Simulation summary

| Compound | Space group | Functional | Cell volume per atom [Å3/atom] |
|---|---|---|---|
| Al2PSb | R3m | PBE | 25.2 |